First-principles data

ωB97M-V//ωB97X-D3(BJ) predicts that gaseous Ge(SH) (name: (sulfanyl)germanium) has a GS spin multiplicity of 2.